B4N2AsP (space group Pm, #6) | PBEsol (remark: doubtful: the cell and its end members may not have kept one structure) | energy of mixing from B2NP and B2NAs in the Pmn21 structure: 6.201 meV/atom